Computed values

Mg-doped wurtzite ZnO with Mg on 8.33% of cation sites, stress-free, one quasi-random Zn44Mg4O48 cell by r²SCAN+rVV10 -> mass density 5.529 g/cc, effective polar optical phonon frequency in the plane normal to c 414 1/cm, effective polar phonon frequency along c 389 1/cm
RhAl (Pm-3m), antisite disorder, long-range order parameter 0.75, where 1 is ordered and 0 random by PBEsol -> ρ 7.98 g/cc, volume dilatation referred to a perfect lattice of as many sites (uncertain by no less than 0.5 percentage points) 3.1 %